First-principles data

Calculations on a free-standing (111) film of 6 cation layers cut from polar orthorhombic (Pca21) HfO2 (polar axis c, with 1 × (OH⁻ added on the positive face and H⁺ added on the negative face), doped with 2 La for Hf and 1 O vacancy per 45 Å² cell, dopants in the outermost cation layer at the polarization's positive face) with r2SCAN+rVV10 (remark: this method missed its lab check) yield an E_seg(La) relative to mid-slab sites (negative if the segregated site is preferred) of -1.594 eV per La.